{"compound": "amorphous phase of In-Ga-Zn-O with 3:1:1 cation stoichiometry", "system": "O atom (bonded to 3 In and 1 Zn; 2.44 Å from the defect) at interstitial H (charge +1; as a hydroxyl; nearest metals In at 2.4 Å, Zn at 2.5 Å, Zn at 2.6 Å, In at 2.6 Å and In at 2.6 Å)", "method": "LAK on r2SCAN geometries", "remark": "such values missed their lab check; a learned potential made the glass; the sign means little, as η is near 1", "oxygen-17 quadrupolar coupling C_Q [MHz]": 1.33}
{"compound": "amorphous In-Ga-O with In:Ga = 1:2", "system": "O atom (of a hydroxyl; neighbours Ga at 1.87 Å (which has 4 O), Ga at 2.00 Å (5 O); H at 0.982 Å; 0.98 Å from the defect) at interstitial H (charge -1; as a hydroxyl; nearest metals Ga at 2.3 Å, Ga at 2.4 Å, Ga at 2.6 Å, Ga at 3.0 Å and In at 3.3 Å)", "method": "LAK on r2SCAN geometries", "remark": "such values missed their lab check; a learned potential made the glass; metals trap two of the electrons, and in HSE06 such forms are almost never as stable as charge +1", "oxygen-17 quadrupolar coupling C_Q [MHz]": 6.41, "quadrupole asymmetry parameter η": 0.79}
{"compound": "a single Mn adatom on W(110) under 3% of biaxial tension", "method": "DFT-PBEsol", "remark": "the same calculation in r2SCAN+rVV10 missed its lab check on metal adatoms; functionals disagree on its spin", "adsorption energy relative to the free atom (negative = bound) [eV]": -4.013}
{"compound": "La on Ta's site in amorphous TaB2", "system": "mean over sites", "method": "DFT-r2SCAN", "remark": "not checked against measurements; a learned potential made the glass; other atoms move most in some hops; only 2 sites gave a value; sites were chosen for an easy hop of the host's atom", "jump barrier into an adjacent tantalum vacancy [eV]": 0.98}
{"compound": "amorphous In-Ga oxide (In:Ga = 2:1)", "system": "Ga atom (bonded to 5 O at 1.88 to 2.06 Å), defect-free, quenched sample 4", "method": "DFT-r2SCAN", "remark": "such values missed their lab check; a learned potential made the glass", "C_Q(⁷¹Ga) [MHz]": -23.8, "quadrupole asymmetry parameter η": 0.42}
{"compound": "gaseous La(SiMe3)Cl2", "system": "name: dichloro(trimethylsilyl)lanthanum", "method": "G0W0@ωB97X-D3(BJ)//ωB97X-D3(BJ)", "remark": "not checked against measurements", "ionization energy of occupied level 13, counted from the highest, degenerate levels grouped [eV]": 22.8, "ionization energy of occupied level 14, counted from the highest, degenerate levels grouped [eV]": 23.2, "ionization energy of occupied level 15, counted from the highest, degenerate levels grouped [eV]": 23.4, "ionization energy of occupied level 16, counted from the highest, degenerate levels grouped [eV]": 26.5, "ionization energy of occupied level 17, counted from the highest, degenerate levels grouped [eV]": 26.8}
{"compound": "ZnO (zinc monoxide)", "system": "Re_Zn center, N↑ − N↓ equivalent to 2 μB at q = +3 and 3 μB at q = +2", "method": "DD-r2SCAN", "remark": "such values missed their lab check", "Franck–Condon shift dFC in charge state +3, from the geometry of charge state +2 [eV]": 1.43, "Huang–Rhys factor in charge state +3, starting from the geometry of charge state +2": 51, "effective phonon energy ħΩ in charge state +3, along the +3/+2 configuration coordinate [meV]": 26, "effective phonon energy ħΩ in charge state +2, along the +3/+2 configuration coordinate [meV]": 27, "emission linewidth at 0 K for hole capture by the +2 charge state [eV]": 0.48}
{"compound": "clean bixbyite In2O3(111) surface", "system": "surface O atom (bonded to H and 3 In; 0.1 Å above the adsorbate-free surface's top heavy atom) beside reacted HCl (split into Cl (on In) and H (on O)), adsorbed at a surface density of 0.56 × 10¹⁴ per cm²", "method": "r2SCAN ΔSCF on r2SCAN+rVV10 geometries", "remark": "its lab check passed, but had no case like this; other products may be lower", "O 1s binding energy (referenced to the vacuum level of the adsorbate-free surface, calibrated to one measured line) [eV]": 537.08, "O 1s CLS relative to the substrate component [eV]": 2.14, "initial-state contribution to the substrate-referenced oxygen 1s binding-energy shift [eV]": 0.97, "final-state contribution to the O 1s core-level shift relative to the substrate peak [eV]": 1.17}
{"compound": "Si(111):H (1 H per top Si) + 3.5 HF/nm²", "system": "recoil ejection of H from the surface, 4.511 eV H recoil perpendicular to and away from the surface, outermost site, 1 H–Si surface bond, cell area 1.15 nm², 0 K, one run", "method": "r2SCAN molecular dynamics", "force on hydrogen directed back towards the surface at 1.87 fs [eV/Å]": 2.20, "force on hydrogen directed back towards the surface at 4.01 fs [eV/Å]": 2.77, "force on hydrogen directed back towards the surface at 6.72 fs [eV/Å]": 1.88, "force on hydrogen directed back towards the surface at 10.25 fs [eV/Å]": 0.89, "force on hydrogen directed back towards the surface at 16.19 fs [eV/Å]": 0.35}
{"compound": "the gas-phase protolysis NiCl2 + HN(CH3)2 → Ni(N(CH3)2)Cl + HCl", "method": "ωB97X-D3(BJ)", "entropy of activation at 298 K and 1 bar relative to the separated reactants on the triplet path [J/(mol K)]": -140.4, "zero-point energy contribution to the activation enthalpy relative to the separated reactants on the triplet pathway [kJ/mol]": -10.8}
{"compound": "Ga vacancy point defect near the junction of GaN(0001) and Al0.5Ga0.5N lattice-coherent with it in the plane", "system": "4.1 Å into the Al0.5Ga0.5N from interface 1, the Ga face, (0001), of GaN against Al0.5Ga0.5N, at a site bonded to 4 N, Fermi level at the VBM of GaN, against α-Ga", "method": "DFT-HSE06", "remark": "one site in one model; a broken-symmetry spin state; a hybrid's energy for a metal is a doubtful reference; not checked against measurements", "formation energy (q = +1) [eV]": 7.16}
{"compound": "RuAl", "space_group": "Pm-3m", "system": "C-O pair (interstitial C and interstitial O), CsCl type structure, 108-site supercell", "method": "RPBE on rescaled r2SCAN geometries", "remark": "not checked against measurements", "binding energy of the lowest-energy configuration found (positive = attractive) [eV]": 0.004}
{"compound": "AlN(0001) terminated by OH on 75 % and H2O on 25 % of the top-layer Al atoms", "system": "recoil ejection of Al(OH2) from the surface, whole Al(OH2) group kicked along the outward surface normal, 3 Al–N bonds to the surface, group's Al atom 2.36 Å below the topmost atom, 1.00 nm² cell, 0 K", "method": "PBEsol on r2SCAN geometries", "remark": "not checked against measurements", "energy required to fully detach neutral Al(OH2) without re-optimisation of either fragment [eV]": 15.13}
{"compound": "InP (indium monophosphide)", "system": "P_In-H_i pair, charge +1, C3v symmetry, atom: the defect's P, with 3 P as neighbours", "method": "DFT-r2SCAN", "remark": "further local modes may be missing", "Einstein wavenumber ν̃_E in the stiffest direction with the remaining atoms held fixed [cm⁻¹]": 292, "Einstein wavenumber along the intermediate principal axis (all other atoms fixed) [cm⁻¹]": 292, "Einstein wavenumber along the softest principal axis (all other atoms fixed) [cm⁻¹]": 271}
{"compound": "fluorinated α-Al2O3(0001), θ(F) = 10.2 nm⁻²", "system": "reaction Al(NMe2)2* + F* + Ga(NMe2)3(g) → Al(NMe2)3* + GaF(NMe2)2(g) at a top Al atom (originally bonded to 3 F and 3 O), rebuilt surface geometry, in-plane cell area 1.37 nm²", "method": "HSE06-D3(BJ)//r2SCAN+rVV10", "remark": "not checked against measurements; a state may be metastable; the surface has many rebuilt forms, and lower ones may exist", "reaction energy of the ligand's uptake [eV]": 0.87}
{"compound": "the reaction Hf(NH)Cl* + H* → Hf(NH)* + HCl* on Hf/N-terminated HfN(100)", "method": "optB88-vdW//rev-vdW-DF2", "remark": "the same calculation in rev-vdW-DF2 missed its lab check; freeing the products takes more than this barrier; the path's real top is probably higher; only an estimate, as no saddle converged; a reactant or product has no intact minimum", "ΔE‡ from the separately adsorbed reactants [eV]": 3.14}
{"compound": "V_O in amorphous Ga-Zn-O (Ga:Zn = 1:5 at. ratio)", "system": "independent structural model 7 with 150 atoms", "method": "r2SCAN + transition-state theory", "remark": "a learned potential made the glass; not checked against measurements; corrected for the glass's own relaxation", "base-10 logarithm of the defect diffusivity in cm²/s at 100 °C, Fermi energy at the conduction band edge, with trapping at charge 0": -21.2, "base-10 logarithm of the defect diffusivity in cm²/s at 200 °C, Fermi energy at the conduction band edge, with trapping at charge 0": -17.0, "base-10 logarithm of the defect diffusivity in cm²/s at 300 °C, Fermi energy at the conduction band edge, with trapping at charge 0": -14.2, "base-10 logarithm of the defect diffusivity in cm²/s at 400 °C, Fermi energy at the conduction band edge, with trapping at charge 0": -12.3}
{"compound": "gaseous ZnH(SiMe3)", "system": "name: hydrido(trimethylsilyl)zinc", "method": "binary-encounter-Bethe (BEB) theory on G0W0 levels//ωB97X-D3(BJ)", "remark": "this method missed its lab check", "peak total electron-impact ionisation cross-section [Å²]": 17.1}
{"compound": "gaseous SiH2(PH3)", "system": "name: dihydrido(phosphine)silicon", "method": "r2SCAN-D4//ωB97X-D3(BJ)", "remark": "not checked against measurements", "adiabatic electron affinity (anion is a weakly bound complex of fragments) [eV]": 0.33, "vertical detachment energy of the anion (weakly bound fragments) [eV]": 1.49}
{"compound": "gaseous NF2", "system": "name: nitrogen difluoride", "method": "binary-encounter-Bethe (BEB) theory on G0W0 levels//ωB97X-D3(BJ)", "remark": "this method missed its lab check", "peak total electron-impact ionisation cross-section [Å²]": 4.03}
{"compound": "α-cristobalite SiO2(101) slab with F coverage 4.9 nm⁻² and 0.6 nm⁻² of additional HF", "system": "recoil ejection of OH from the surface, OH launched as a whole with 8.219 eV along the outward normal, its O having 1 bond to surface Si and lying 0.61 Å below the outermost atom, 1.63 nm² surface cell, T = 0 K, single trajectory", "method": "r2SCAN molecular dynamics", "maximum atomic displacement in the slab as the OH clears the surface [Å]": 0.34}
{"compound": "amorphous phase of In-Ga-Zn-O with 1:1:2 cation stoichiometry", "system": "Zn atom (with a share of the trapped electrons; neighbours O at 2.03 and 2.06 Å; H at 1.72 Å; nearest metal Zn at 2.42 Å; 1.52 Å from the defect) at an O vacancy with one H 2.4 Å away (charge -1; as H on metal; the missing O was bonded to 1 In, 1 Ga and 2 Zn; the metals nearest to the vacant site are Zn at 1.5 Å, Zn at 1.6 Å, In at 2.0 Å, Ga at 3.0 Å and Ga at 3.6 Å)", "method": "DFT-r2SCAN", "remark": "such values missed their lab check; a learned potential made the glass; it may ionize in a larger cell; metals trap two of the electrons, and in HSE06 such forms are almost never as stable as charge +1; includes a lasting rearrangement of the glass", "⁶⁷Zn quadrupole coupling C_Q (eQV_zz/h) [MHz]": -11.9, "quadrupole asymmetry parameter η": 0.51}
{"compound": "substitutionally doped 2H-MoTe2 (P63/mmc, F on Te, site fraction 6.25%, N_F = 1.6×10²¹ cm⁻³)", "system": "bulk layered crystal, periodic neutral dopants, undoped r2SCAN+rVV10 lattice, site symmetry 3m, no SOC", "method": "LAK on r2SCAN+rVV10 geometries", "remark": "not checked against measurements; another form is close in energy, and other methods may prefer it", "dopant-induced energy shift of the lowest level arising from conduction-band-edge splitting in the majority-spin channel [eV]": -1.308, "spectral weight of the lowest-energy component of the split conduction band edge Ec for majority-spin electrons [%]": 11, "dopant-induced energy shift of the second-lowest level arising from conduction-band-edge splitting in the majority-spin channel [eV]": 0.158, "spectral weight of the second-lowest CBM-derived level (majority spin) [%]": 51, "doping shift of the third-lowest level of the split conduction-band edge in the majority-spin channel [eV]": 0.417, "spectral weight of the third-lowest level into which the conduction band edge splits, majority spin [%]": 13}
{"compound": "Ge(001) 2×1 surface without co-adsorbates", "system": "reaction AsHC(CH3)3* → AsH* + H* + CH2C(CH3)2(g) (β-hydride elimination; the group's β H atom goes to a surface Ge atom that is two bonds from its site) at the two atoms of one dimer (Ge-AsHC(CH3)3 and Ge-H), 2.56 nm² surface cell", "method": "r2SCAN+rVV10", "remark": "not checked against measurements; a lower path may exist", "activation energy Ea [eV]": 2.32, "Ea,rev (from adsorbed products) [eV]": 1.41}
{"compound": "O at the Σ7 (321) symmetric tilt boundary with a [-111] tilt axis in fcc iridium", "system": "replacing Ir, 1.21 solute atoms per nm²", "method": "PBEsol + SOC + Landauer transport", "remark": "the same calculation in r2SCAN missed its lab check on pure metals' clean boundaries; may not be converged", "ΔRA relative to the clean boundary [fΩ m²]": 0.041, "areal resistance [fΩ m²]": 0.784, "mean electron reflectivity [%]": 60.0, "Landauer–Büttiker conductance per unit area [×10¹⁵ S/m²]": 0.7651}
{"compound": "perovskite BaTiO3 with 1 Zn for Ti and 2 La for Ba in 8 formula units", "system": "lowest arrangement found, stress-free, space group Cm, pseudocubic axes a ≤ b ≤ c, single domain at 0 K and fixed strain", "method": "DFT-PBEsol", "remark": "the same calculation in r2SCAN+rVV10 missed its lab check; the cell is polar, so this may be a frozen ferroelectric's response", "mean zero-frequency dielectric permittivity ε(0)": 151, "static εr (E ∥ a)": 344, "εb(0)": 54.3, "c-axis static dielectric constant": 54.3}
{"compound": "amorphous Ga-Zn oxide (Ga:Zn = 2:1)", "system": "O atom (bonded to 2 Ga and 1 Zn; 3.38 Å from the defect) at an O vacancy holding one H (charge +1; as H on metal; the missing O was bonded to 2 Ga and 1 Zn; nearest metals Ga at 1.7 Å, Zn at 1.8 Å, Ga at 3.0 Å, Zn at 3.3 Å and Ga at 3.5 Å)", "method": "DFT-r2SCAN", "remark": "not checked against measurements; a learned potential made the glass; without the cell's charged background, about 0.2 eV higher per unit of positive charge; with the core hole its sign may differ", "O 1s binding energy shift in the initial-state approximation, relative to the O mean in the pristine film [eV]": -0.60, "O 1s BE shift (initial state only, same atom, defective minus pristine) [eV]": -0.15}
{"compound": "4H-SiC", "space_group": "P63mc", "system": "Mg on Si's site next to interstitial F, on the quasi-cubic site of Si, net spin 2 μB at charge +1 and 1 μB at charge 0", "method": "DD-r2SCAN", "remark": "the spin is unsure; such values missed their lab check", "Franck–Condon shift dFC in charge state +1, from the geometry of charge state 0 [eV]": 0.37, "Huang–Rhys factor in charge state +1, starting from the geometry of charge state 0": 11, "effective phonon energy ħΩ in charge state +1, along the +1/0 configuration coordinate [meV]": 28, "Franck–Condon shift dFC in charge state 0, from the geometry of charge state +1 [eV]": 0.47, "Huang–Rhys factor in charge state 0, starting from the geometry of charge state +1": 13, "effective phonon energy ħΩ in charge state 0, along the +1/0 configuration coordinate [meV]": 31}
{"compound": "surface-hydroxylated m-HfO2(-111) (2.3 OH_t and 2.3 OH_br per nm²)", "system": "C atom (bonded to 2 H and 2 C; one of 2 alike) of intact adsorbed BuSH, adsorbed at a surface density of 0.76 × 10¹⁴ per cm²", "method": "PBEsol ΔSCF on r2SCAN+rVV10 geometries", "remark": "not checked against measurements", "core-level C 1s binding-energy shift (relative to C bonded to 2 H and 2 C in gaseous BuSH, the lower in binding energy of 2 such) [eV]": -0.85}
{"compound": "polar o-phase (Pca21) Hf0.5Zr0.5O2 (001) layer between two grounded Si-terminated CoSi2 (001) contacts", "system": "8 cation planes thick, ordered alloy, fluorite-type CoSi2 strained to fit the film, abrupt single-domain model, polarization counted from cubic fluorite, with 1/2 O removed and 1/2 N added for each outermost cation at its top interface, polarized toward the top interface, at the interface that the polarization points away from", "method": "r2SCAN+rVV10", "remark": "not checked against measurements; the electrode is strained by up to 5.1%", "number of contacts from film Hf to electrode Si, normalized by interface area [per nm²]": 11.4, "shortest Hf(film)–Si(electrode) distance [Å]": 3.24, "mean separation of film Hf and electrode Si atoms in contact across the interface [Å]": 3.34}
{"compound": "gaseous TeH(NiPr2)⁺", "system": "doublet, cation of: (diisopropylamido)hydridotellurium", "method": "ωB97X-D3(BJ)", "remark": "the ion is at best metastable", "Te–H distance (center to ligand) [Å]": 1.651, "tellurium–nitrogen distance [Å]": 1.961, "hydrogen–tellurium–nitrogen angle [deg]": 93}
{"compound": "ordered Hf0.5Zr0.5O2", "space_group": "Pc", "system": "Y_Zr-V_O pair, O site, CN = 1 Hf + 2 Zr, ⟨d⟩ = 2.11 Å, M = 1 μB (q = -2) and 0 μB (q = -3)", "method": "DD-r2SCAN", "remark": "one charge is never the lowest (negative U); the pair isn't bound at some charges; the host also self-traps holes; such values missed their lab check", "classical (Franck-Condon) emission energy for radiative hole capture at charge -3 [eV]": 4.76}